Cu2CoSiS4 [I-42m] (+1.6% biaxial strain in the (001) plane, other dimensions held) was studied in PBEsol (remark: doubtful), where its half-trace of the in-plane stress tensor (compression negative) equals 3.027 GPa.

MgZnHf2O6 [R3] (+1% biaxial strain in the (11-20) plane, other dimensions held) was studied in r2SCAN, where its half-trace of the in-plane stress tensor (compression negative) equals 4.036 GPa.

Within r2SCAN, ordered Ta$_{0.25}$Nb$_{0.75}$P [Pmm2] (+2.4% (010) biaxial strain, out-of-plane dimension fixed) is found to have a half-trace of the in-plane stress tensor (compression negative) of 9.609 GPa.

Fe$_2$CoPd$_2$Ni$_3$ [C2/m] (biaxial ε$_∥$ = +0.8%, (010) plane) was studied in PBEsol (remark: doubtful), where its half-trace of the in-plane stress tensor (compression negative) equals 3.457 GPa.

ordered CdAl$_{0.5}$In$_{1.5}$O$_4$ [R$\bar{3}$m] (biaxial ε$_∥$ = +2.4%, (0001) plane) was studied in PBE, where its half-trace of the in-plane stress tensor (compression negative) equals 5.671 GPa.

stannite Cu2CdGeSe4 [I-42m] (-3.6% biaxial strain in the (001) plane) was studied in PBEsol (remark: doubtful), where its half-trace of the in-plane stress tensor (compression negative) equals -2.804 GPa.

AuSn$_8$Sb [C222] (biaxial ε$_∥$ = +3%, (100) plane) was studied in PBE, where its half-trace of the in-plane stress tensor (compression negative) equals 1.576 GPa.

Lu$_2$AsPO$_8$ [I$\bar{4}$m2] (biaxial ε$_∥$ = -1.6%, (100) plane) was studied in PBEsol, where its half-trace of the in-plane stress tensor (compression negative) equals -6.812 GPa.

Within PBE, calcite-type GaBO$_3$ [R$\bar{3}$c] (biaxial ε$_∥$ = -1.5%, (0001) plane) is found to have a half-trace of the in-plane stress tensor (compression negative) of -7.347 GPa.

Li2GeTeO6 [R3] (-1% biaxial strain in the (11-20) plane) was studied in PBE, where its half-trace of the in-plane stress tensor (compression negative) equals -3.341 GPa.

Within PBEsol, Ge2SiN4 [Pm] (+2% biaxial strain in the (001) plane) is found to have a half-trace of the in-plane stress tensor (compression negative) of 7.206 GPa.

Within SevenNet-0 (machine-learned potential), ordered PbZr$_{0.5}$Ti$_{0.5}$O$_3$ [Pmm2] (biaxial ε$_∥$ = +3%, (001) plane) is found to have a half-trace of the in-plane stress tensor (compression negative) of 1.893 GPa.